Calculated properties

The reaction O-H* + Ru(tmm)(CO)3 → O-Ru(CO)3(tmm·H)* (Ru(tmm)(CO)3 = tricarbonyl(trimethylenemethane)ruthenium) at a full inhibitor layer of (dimethylamino)trimethylsilane (bound by SiMe3(NMe2) + H* → SiC3H9* + C2H7N; 3.9 per nm²) on a-Ta2O5 with an OH site density of 4.7 sites/nm² (at a gas pressure of 10 Pa, in a 1.27 nm² simulation cell) was studied in transition-state theory on ωB97M-V//r²SCAN+rVV10 (remark: not checked against measurements; a structure isn't fully relaxed; from a constrained structure, not a true saddle; one patch of a glass that a learned potential made; the final products' energy is unknown; the slab has a lower form; with estimated vibrations), where its log10 of the net rate per site in s⁻¹ at 150 °C, ignoring competing reactions equals -65.7, its log10 of the net rate per site in s⁻¹ at 250 °C, ignoring competing reactions equals -53.3 and its log10 of the net rate per site in s⁻¹ at 350 °C, ignoring competing reactions equals -44.8.